Simulation summary

Crystal; System; Theory; IAO net charge q(Mg) [e]; Intrinsic atomic orbital charge on the hydrogen sulfate ligand [e]; Mean IAO partial charge on the H₂O ligands [e]; q_IAO(most positive H) [e]
aqueous [Mg(HSO4)(H2O)5]⁺; "octahedral, singlet, ligand bound by 1 sulfuryl O, protonated at sulfuryl O; ligand, in any protonation state: sulfate"; ωB97M-V/SMD//B3LYP-D4 with no outer waters; 1.66; -0.94; 0.06; 0.441